DFT results

- Bi3InMo2O12 [C2/c, #15], vanadium at the indium position: DD-RSH-CAM (2+/+) charge transition level above the VBM 1.39 eV, (2+/+) charge transition level below the CBM 3.33 eV, (+/0) charge transition level above the VBM 1.52 eV, donor ionization energy (+/0) 3.19 eV